Task: estimate the B3LYP-D4/C-PCM with no outer waters result for the [Ni(C6H5N3)2(H2O)4]²⁺ complex in water (octahedral, triplet, ligand bound by 2 ring N, protonated at ring N ×2; ligand, in any protonation state: benzotriazole).
Answer: Ni–N(ring) bond length 2.060 Å and d(Ni–OH2) 2.114 Å